Calculated properties

Crystal; Symmetry; Case; Method; Remark; Result
Ti8Fe3Ni; P422; -; r2SCAN meta-GGA; -; ΔEf -0.08 eV per atom
Sc3WZn2 intermetallic; No. 123; -; r2SCAN+D3(BJ)-ATM; -; cell volume per atom 18.3 Å3/atom
Al4PAsSb2; No. 115; -; HSE06 hybrid DFT; -; ΔEf -0.43 eV per atom
CrB-type HfAl; No. 63; -; PET-OMAD-S (machine-learned potential); without LO-TO splitting; highest-frequency Γ mode without LO–TO splitting 390 cm^-1
Pt2CoAl3 intermetallic; No. 123; -1.5% uniaxial strain along [110]; DFT (PBEsol); -; "electronic DOS in a window of about ±0.2 eV centered on the Fermi energy 0.451 states/eV per atom; ΔE vs. the undeformed cell 1.416 meV per atom; σ_uniaxial (tensile > 0) -2.701 GPa"
MgO; Fm-3m; +1.6% uniaxial strain along [110]; DFT (PBEsol); -; "ΔE vs. the undeformed cell 2.208 meV per atom; σ_uniaxial (tensile > 0) 4.662 GPa"
Tl2GeSeTe; No. 11; -; r2SCAN meta-GGA; without LO-TO splitting; highest-frequency Γ mode without LO–TO splitting 229 cm^-1
Zn3SeTe2; No. 9; -; DFT-LDA; -; me* 0.08 m₀